DFT results

Task: estimate the ωB97M-V//ωB97X-D3(BJ) result for gaseous SiCl3(NHMe) (name: trichloro(methylamino)silane).
Answer: positive-ion energy change on relaxing from the neutral's geometry -0.61 eV

Q: What does transition-state theory with Eckart tunneling on ωB97M-V//ωB97X-D3(BJ) give for the protonolysis channel of the gas-phase MoF<sub>6</sub> + CH<sub>3</sub>CH(CH<sub>3</sub>)OH reaction leading to Mo(CH<sub>3</sub>CH(CH<sub>3</sub>)O)F<sub>5</sub> + HF (remark: this method missed its lab check on rates)?
A: The log10 of the per-collision reaction probability at 100 °C in the high-pressure limit is -11.4, the log10 of the per-collision reaction probability at 200 °C in the high-pressure limit is -10.3, the log10 of the per-collision reaction probability at 300 °C in the high-pressure limit is -9.6 and the log10 of the per-collision reaction probability at 400 °C in the high-pressure limit is -9.0.

Q: What does PBE0-D3(BJ)//ωB97X-D3(BJ) give for dissociative electron capture by gaseous PtOF<sub>2</sub> to give PtOF⁻ and atomic fluorine (remark: not checked against measurements)?
A: The thermodynamic threshold (T = 0 K) is -0.87 eV.

Q: What does r2SCAN+rVV10//rev-vdW-DF2 give for the reaction Mo(OH)* → Mo* + OH* on Mo/Si-terminated tetragonal MoSi2(110) (remark: this method puts whole depositions too far uphill)?
A: The energy of reaction with all species adsorbed separately is 0.67 eV.

Task: estimate the rev-vdW-DF2 result for the band of the antisymmetric Hf-O stretch of O bonded to three Hf (mixed with the skeletal bend at Hf bonded to seven O; antisymmetric Hf-O stretch of O bonded to two Hf; one mode per cell) at the reacting site after the step (O)2HfCl2* + H2O → (O)2HfCl(OH)* + HCl (earlier: HfCl4 binds at O-H and loses Cl as HCl, then the grafted group loses Cl as HCl to another O-H) on HfO<sub>2</sub>(-111) (monoclinic, hydroxylated, terminal OH 2.3/nm², bridging OH 2.3/nm²) (simulation cell of 1.3 nm²) (remark: such values missed their lab check in r2SCAN+rVV10; the product may have lower forms).
Answer: harmonic wavenumber 822 cm-1

Task: estimate the PBEsol result for interstitial Al in Al3Zr (Pm-3m) (remark: not checked against measurements).
Answer: defect formation energy (effective), E<sub>f</sub>^eff, for the on-stoichiometry crystal at 300 °C 3.49 eV

Q: What does r2SCAN give for a Zn atom (bonded to 5 O; 3.55 Å from the defect) at an O vacancy holding one H (charge +1; as H on metal; the missing O was bonded to 2 In and 1 Zn; nearest metals In at 2.0 Å, In at 2.1 Å, Zn at 2.2 Å, Zn at 3.1 Å and Ga at 3.2 Å) in a-InGaZnO<sub>4</sub> (low density, 5.24 g/cc) (remark: not checked against measurements; a learned potential made the glass; without the cell's charged background, about 0.2 eV higher per unit of positive charge; with the core hole its sign may differ)?
A: The initial-state Zn 1s binding energy relative to the average for zinc in the defect-free film is 0.11 eV and the initial-state ΔBE(Zn 1s) vs. the same atom without the defect is -0.03 eV.

Q: What does PBEsol give for YCoAl<sub>2</sub> (Cmcm) (at the r2SCAN equilibrium geometry, lattice constants ordered a < c < b)?
A: The G/A (ballistic) across (001) is 0.578 ×10¹⁵ S/m², the G/A (ballistic) across (100) is 0.632 ×10¹⁵ S/m², the G/A (ballistic) across (010) is 0.430 ×10¹⁵ S/m², the G/A (ballistic) across (110) is 0.621 ×10¹⁵ S/m², the G/A (ballistic) across (101) is 0.627 ×10¹⁵ S/m² and the G/A (ballistic) across (011) is 0.559 ×10¹⁵ S/m².

Task: estimate the r2SCAN result for an O atom (bonded to 2 Ga and 1 Zn at 1.82 to 1.99 Å) in amorphous Ga-Zn oxide (Ga:Zn = 2:1) (defect-free, quenched sample 2) (remark: such values missed their lab check; a learned potential made the glass).
Answer: nuclear quadrupole coupling constant C_Q of ¹⁷O 6.26 MHz and asymmetry η<sub>Q</sub> of the quadrupole coupling tensor 0.63

Q: What does DD-r2SCAN give for the point defect As<sub>In</sub> in bixbyite In<sub>2</sub>O<sub>3</sub> (Ia-3) (lowest-energy configuration for each charge state) (remark: not checked against measurements)?
A: The algebraically smallest eigenvalue of P<sub>ij</sub>, the elastic dipole tensor, in the +2 charge state with E<sub>F</sub> at the valence-band edge (positive if the crystal expands) is -12.9 eV, the intermediate principal value of the elastic dipole tensor (positive = expansive) for charge state +2, Fermi level at the VBM is -12.9 eV and the largest principal value of the elastic dipole tensor in charge state +2 with the Fermi level at the VBM (positive for lattice expansion) is -6.0 eV.

Q: What does LAK on r2SCAN geometries give for an O atom (bonded to 4 In; 3.99 Å from the defect) at an O vacancy (charge 0; the missing O was bonded to 3 In and 1 Zn; nearest metals Zn at 1.7 Å, In at 2.1 Å, In at 2.1 Å, In at 2.6 Å and In at 3.5 Å) in amorphous In-Ga-Zn-O (In:Ga:Zn = 2:1:1) (remark: such values missed their lab check; a learned potential made the glass)?
A: The nuclear quadrupole coupling constant C_Q of ¹⁷O is 2.78 MHz.

Q: What does scalar-relativistic r2SCAN give for an isolated neutral Cs–Tl atom pair (lowest electronic state found, interaction energy divided by the bare nuclear Coulomb repulsion) (remark: not checked against measurements; lacks spin-orbit coupling, which matters here)?
A: The screening function at r = 2 Å is 0.000291, the screening function at r = 2.2 Å is 0.000157, the screening function at r = 2.4 Å is 7.58e-05, the screening function at r = 2.6 Å is 2.74e-05, the screening function at r = 2.8 Å is -7.17e-07 and the screening function at r = 3 Å is -1.57e-05.

Task: estimate the r2SCAN result for CsCl-type RhIn (Pm-3m) (relaxed using the r2SCAN functional) (remark: the lattice has imaginary phonons at 295 K in one or more functionals).
Answer: G/A (ballistic) across (001) 0.590 ×10¹⁵ S/m², G/A (ballistic) across (110) 0.543 ×10¹⁵ S/m² and G/A (ballistic) across (111) 0.561 ×10¹⁵ S/m²

Q: What does ωB97M-V//ωB97X-D3(BJ) give for the reaction IrHCl3⁺(g) → IrHCl2(g) + Cl⁺(g) (remark: not checked against measurements)?
A: The E<sub>diss</sub> at 0 K is 6.05 eV.

Task: estimate the r2SCAN result for the non-polar Pbcn phase of Hf<sub>0.5</sub>Zr<sub>0.5</sub>O<sub>2</sub> with 3.12% of the cations replaced by Zn and 1.56% of the O sites vacant for charge compensation (stress-free, Zr<sub>16</sub>Hf<sub>15</sub>ZnO<sub>63</sub> SQS supercell, one configuration) (remark: not checked against measurements).
Answer: energy difference from the polar Pca2_1 phase, E − E(Pca2_1) 60.9 meV per formula unit

Task: estimate the ωB97M-V//ωB97X-D3(BJ) result for the gas-phase dissociation ZrCl4(PH3)⁻ → ZrCl3(PH3)⁻ + Cl (remark: not checked against measurements).
Answer: E<sub>diss</sub> at 0 K 4.87 eV

Q: What does optB88-vdW//rev-vdW-DF2 give for the reaction CH3NCHCH* → CH3NCHC* + H* on Co/Si-terminated CoSi(100) (remark: not checked against measurements)?
A: The energy of reaction with all species adsorbed separately is -0.01 eV.

Task: estimate the harmonic transition-state theory on r2SCAN+rVV10//rev-vdW-DF2 result for the reaction SiI2* → SiI* + I* on Ru/Si-terminated CsCl-type RuSi(110) (remark: the same calculation in rev-vdW-DF2 missed its lab check on barriers).
Answer: log10 of the forward rate constant in s⁻¹ at 200 °C 12.8, log10 of the forward rate constant in s⁻¹ at 300 °C 12.7, log10 of the forward rate constant in s⁻¹ at 400 °C 12.6, log10 of the site-normalized backward rate constant in s⁻¹ at unit coverages, 300 °C 8.0 and base-10 logarithm of the reactive sticking coefficient at 300 °C 0.0

Q: What does HSE06 on r2SCAN+rVV10 geometries give for an m-Hf<sub>0.5</sub>Zr<sub>0.5</sub>O<sub>2</sub> (010) slab in vacuum (P21/c, 6 cation layers) (Hf and Zr on alternating planes, each surface covered with 2 HF per 27 Å² cell) (remark: not checked against measurements; sensitive to the arrangement of H; the k-mesh can miss a band edge)?
A: The ionisation potential averaged over the two faces is 8.45 eV, the E<sub>ea</sub> averaged over the two sides is 2.92 eV and the theoretical band gap E<sub>g</sub> (counting any surface states) is 5.53 eV.

Task: estimate the r2SCAN result for a free-standing 1.91 nm thick (111) film of Au (Fm-3m) (8 atomic layers, 300 K, current along [10-1]) (remark: not checked against measurements).
Answer: Sharvin conductance per width G<sub>Sh</sub>/W at a Fermi-level offset of -0.2 eV 21.8 G₀/nm, Sharvin conductance per width G<sub>Sh</sub>/W at a Fermi-level offset of -0.1 eV 21.9 G₀/nm, Sharvin conductance per width G<sub>Sh</sub>/W at a Fermi-level offset of +0.1 eV 22.7 G₀/nm and Sharvin conductance per width G<sub>Sh</sub>/W at a Fermi-level offset of +0.2 eV 23.0 G₀/nm

Task: estimate the PBEsol result for the band of the antisymmetric deformation of CH3 bonded to N (mixed with the umbrella of CH3 bonded to N; the higher in wavenumber of 2 such; 15 modes per cell) at the reacting site after the step Hf(NMe2)4 → Hf(NMe2)3* + NMe2* on bare Ru(0001) surface (simulation cell of 1.0 nm²) (remark: not checked against measurements; the product may have lower forms).
Answer: absolute IR intensity A per cell (E-field perpendicular to the surface) 11 km/mol

Task: estimate the r2SCAN ΔSCF on HSE06 geometries result for an O atom (bonded to 1 Ga at 1.78 Å and 2 Zn at 1.95 to 1.96 Å; 4.0 Å from the defect's centre; 1.3 Å into the amorphous InGaZnO4 from the interface) at an O vacancy with added N (charge +2; spin moment 1 μB; 2.6 Å into the amorphous InGaZnO4 from the interface) in a stack of amorphous Al2O3 on amorphous InGaZnO4 (remark: atoms' shifts narrowly missed their lab check; one small model of the interface; the mean of any spin-split line; includes a wider rearrangement of the stack; atoms move off their sites).
Answer: ΔE<sub>B</sub>(O 1s) referenced to the average line position inside the a-InGaZnO<sub>4</sub> layer without the defect 0.76 eV

Q: What does r2SCAN-D4//ωB97X-D3(BJ) give for gaseous Ga(OMe)2 (name: dimethoxogallium) (remark: not checked against measurements)?
A: The ionization energy without geometry relaxation is 8.23 eV, the adiabatic ionization energy (AIE) is 7.52 eV, the vertical electron affinity (VEA) is 1.48 eV, the adiabatic electron affinity is 2.08 eV and the VDE of the anion is 2.51 eV.

Q: What does transition-state theory on r2SCAN+rVV10 give for the reaction MoO2Cl2 → MoO2Cl* + Cl* at a full inhibitor layer of trimethoxy(phenyl)silane (bound by SiPh(OMe)3 → SiC8H11O2* + CH3O*; 1.1 per nm²), less one molecule per cell, on TiN (100), bare (1.78 nm² periodic slab, gas held at 10 Pa) (remark: not checked against measurements; with estimated vibrations)?
A: The Arrhenius activation energy referenced to the adsorbed state at 400 °C is 0.70 eV, the log10 of the prefactor of the reaction from the adsorbed state in s⁻¹ at 400 °C is 13.2, the log10 of the forward rate constant from the adsorbed state (s⁻¹) at 400 °C is 8.0, the decadic logarithm of the reverse reaction rate constant, k in s⁻¹, at 400 °C is 9.4 and the log10 of the forward rate per site in s⁻¹ at 400 °C, ignoring the reverse reaction is 4.2.

Q: What does optB88-vdW//rev-vdW-DF2 give for the reaction CH3NC* + O* → CH2NC* + OH* on Ni(111) (remark: not checked against measurements)?
A: The energy of reaction with all species adsorbed separately is 0.63 eV.

Task: estimate the PBEsol result for planar-constrained hexagonal h-GaN with 8.33% of the cations replaced by In (stress-free, Ga<sub>44</sub>In<sub>4</sub>N<sub>48</sub> SQS supercell, one configuration) (remark: not checked against measurements).
Answer: a 3.339 Å and unit-cell parameter c 4.762 Å

Task: estimate the r2SCAN-D4//ωB97X-D3(BJ) result for the gas-phase ion-pair formation e⁻ + CuCl(thf) → CuCl⁻ + THF⁺ + e⁻ (thf: tetrahydrofuran) (remark: not checked against measurements).
Answer: thermodynamic threshold (T = 0 K) 8.96 eV

Q: What does r2SCAN-D4/SMD//B3LYP-D4 with 12 explicit outer waters give for the complex formation step C<sub>2</sub>H<sub>3</sub>N<sub>3</sub> + [Ga(C<sub>2</sub>H<sub>3</sub>N<sub>3</sub>)(H<sub>2</sub>O)<sub>5</sub>]³⁺ ⇌ [Ga(C<sub>2</sub>H<sub>3</sub>N<sub>3</sub>)<sub>2</sub>(H<sub>2</sub>O)<sub>4</sub>]³⁺ + H<sub>2</sub>O in aqueous medium (ligand, in any protonation state: 1,2,4-triazole) (remark: the same calculation in ωB97M-V/SMD missed its lab check; the method's mean absolute error on like measurements is 1.9 log units; a structure keeps a stray imaginary mode)?
A: The log10 of the association constant at 25 °C is -2.6.

Q: What does B2GP-PLYP-D3(BJ)//ωB97X-D3(BJ) give for the gas-phase ion-pair formation e⁻ + CClI3 → CI3⁺ + Cl⁻ + e⁻ (remark: not checked against measurements)?
A: The thermodynamic threshold (T = 0 K) is 6.61 eV.

Task: estimate the scalar-relativistic r2SCAN result for an isolated neutral Sb–Xe atom pair (spin-polarized (unrestricted), lowest state found).
Answer: number of unpaired electrons (n<sub>α</sub> − n<sub>β</sub>) at r = 0.8 Å 3, number of unpaired electrons (n<sub>α</sub> − n<sub>β</sub>) at r = 0.9 Å 3, number of unpaired electrons (n<sub>α</sub> − n<sub>β</sub>) at r = 1 Å 1, number of unpaired electrons (n<sub>α</sub> − n<sub>β</sub>) at r = 1.1 Å 1, number of unpaired electrons (n<sub>α</sub> − n<sub>β</sub>) at r = 1.2 Å 1 and number of unpaired electrons (n<sub>α</sub> − n<sub>β</sub>) at r = 1.3 Å 1

Task: estimate the LAK on r2SCAN geometries result for an O atom (bonded to 1 Ga and 2 Zn; 3.33 Å from the defect) at interstitial H (charge +1; as a hydroxyl; nearest metals Ga at 2.5 Å, Zn at 2.6 Å, Ga at 2.8 Å, Ga at 3.4 Å and Zn at 3.5 Å) in a-Ga-Zn-O (cation ratio Ga:Zn = 5:1) (remark: such values missed their lab check; a learned potential made the glass; includes a lasting rearrangement of the glass).
Answer: nuclear quadrupole coupling constant C_Q of ¹⁷O 4.48 MHz

Task: estimate the PBE0-D3(BJ) result for gaseous NbOCl3.
Answer: central-atom-to-ligand Nb-O distance 1.669 Å, central-atom-to-ligand Nb-Cl distance 2.275 Å, q(Nb) of the central atom, IAO 1.41 e and Q<sub>Bader</sub> of the central Nb 2.45 e